First-principles data

tetragonal Na2UF8 (space group I4/mmm) was studied in DFT-r2SCAN, where its mean Na Bader volume equals 8.2 Å³, its mean U Bader volume equals 13.3 Å³ and its mean F Bader volume equals 15.2 Å³.
BaCuCrS3 (space group Cmcm) was studied in DFT-r2SCAN, where its mean Ba Bader volume equals 24.8 Å³, its mean Cu Bader volume equals 11.7 Å³, its mean Cr Bader volume equals 10.4 Å³ and its mean S Bader volume equals 24.4 Å³.